DFT results

Al2SbBi (space group I-42d); PBEsol; formation energy from the elements: 0.0 eV/atom
Li2Ba2PAs (space group P-6m2); MACE-MPA-0 (machine-learned potential); formation energy from the elements: -0.9 eV/atom
PtAu (space group Pmmn); MACE-MPA-0 (machine-learned potential); formation energy from the elements: 0.1 eV/atom
Sb2S2Te (space group R3m); vdW-DF2; formation energy from the elements: -0.3 eV/atom
MgTiN₂ (space group Pmmn); r2SCAN; formation energy from the elements: -1.3 eV/atom
K₂Zn₂AsSb (space group P6̄m2); r2SCAN; formation energy from the elements: -0.5 eV/atom
Au₄Ga₃ (space group I4/mmm); PET-OMat-S (machine-learned potential); formation energy from the elements: -0.2 eV/atom
MgMnCu₄Si₂S₈ (space group Pm); PBEsol; formation energy from the elements: -0.6 eV/atom
Sc₄Nb₄Sn₃Ge (space group I4mm); r2SCAN; formation energy from the elements: -0.5 eV/atom
Cd₂Hg₃ZnS₆ (space group Cm); r2SCAN+D4; formation energy from the elements: -0.6 eV/atom
Zr3TiBi2As2 (space group P3m1); LDA; formation energy from the elements: -0.9 eV/atom
Ta₄CP (space group C2/m); GAM (remark: doubtful: it includes the strain energy of another functional's geometry); formation energy from the elements: -0.1 eV/atom
SnZn₄Se₅ (space group Imm2); MACE-MPA-0 (machine-learned potential); formation energy from the elements: -0.6 eV/atom
Sr₄SnTe₅ (space group R3̄m); SOGGA; formation energy from the elements: -1.4 eV/atom
MgAu2SiSSe3 (space group Cm); SCAN+rVV10; formation energy from the elements: -0.5 eV/atom
K₃BiF₆ (space group R3); SevenNet-l3i5 (machine-learned potential); formation energy from the elements: -2.7 eV/atom
vacancy-ordered double perovskite Cs₂ZrBr₆ (space group Fm3̄m); rVV10; formation energy from the elements: -2.0 eV/atom; vs lab value: formation enthalpy = -1665 kJ/mol, or -1.917 eV/atom (298 K)
2H-CuGaO₂ (space group P6₃/mmc); RPA@r2SCAN; formation energy from the elements: -1.6 eV/atom
GaAlIn₂PAs₃ (space group Pmm2); OFR2; formation energy from the elements: -0.4 eV/atom
Mg₂ZnNi (space group P4/mmm); HSE06 (remark: doubtful: it includes the strain energy of another functional's geometry); formation energy from the elements: -0.1 eV/atom
GeO₂ (space group P2₁/c); LDA (remark: doubtful: it includes the strain energy of another functional's geometry); formation energy from the elements: -1.9 eV/atom; vs lab value: GeO2 (phase not stated): formation enthalpy = -1.857 eV/atom (298 K)
Pt2ZnB (space group Imma); MS-PBEl (remark: doubtful: it includes the strain energy of another functional's geometry); formation energy from the elements: -0.1 eV/atom
GaAlB₃N₅ (space group R3m); MS0; formation energy from the elements: -0.8 eV/atom
BeInAlTe₂Se₂ (space group C2); MACE-MPA-0 (machine-learned potential); formation energy from the elements: -0.6 eV/atom